Ti4PbSiN2 (#10) | hybrid DFT (HSE06) | B0 167 GPa
Al3BAs4 (#8), on the lattice of Ga3BAs4 | DFT (r2SCAN) | B0 88 GPa
WMo2TaSe8 (tungsten molybdenum tantalum selenide) (#156) | r²SCAN+D3(BJ) | B0 52 GPa
Co3Ni5 (Pmm2) | SevenNet-0 (machine-learned potential) | B0 179 GPa
Ni5Ge (nickel germanide) (#12) | PET-OMat-S (machine-learned potential) | B0 189 GPa
Heusler Co2MnGa (#225) | DFT-PBEsol | B0 219 GPa
Ag2ClI (P3m1) | GFN1-xTB (tight binding) | B0 39 GPa
NbCo8 intermetallic (#139) | SevenNet-0 (machine-learned potential) | B0 174 GPa
CdZn3S3Se (#156) | WC | B0 68 GPa
In4GaAs5 (I-4) | PET-OMat-S (machine-learned potential) | B0 50 GPa
NbV5C3 (niobium vanadium carbide) (#157) | PET-OMAD-S (machine-learned potential) | B0 211 GPa
TaNbCr4Mo2 intermetallic (#115) | PET-OMat-S (machine-learned potential) | B0 220 GPa